{"formula": "rhombohedral Rb8OBr3Cl3", "sg": "R-3m, rhombohedral", "xc": "HSE06", "calculated min. direct gap [eV]": 2.84, "bandgap calculated with spin–orbit coupling (SOC) [eV]": 2.84}
{"formula": "H3O2", "sg": "C2/c", "xc": "r2SCAN+rVV10", "calculated min. direct gap [eV]": 4.77}